First-principles data

With DFT-r2SCAN, we obtain for an O atom (bonded to 1 Ga and 2 Zn at 1.85 to 1.97 Å) in amorphous InGaZnO4 (cooled at 270 K/ps) (defect-free, quenched sample 1) (remark: such values missed their lab check; a learned potential made the glass; the sign means little, as η is near 1) a ¹⁷O C_Q of 5.31 MHz and an asymmetry parameter η of the electric field gradient tensor of 0.96.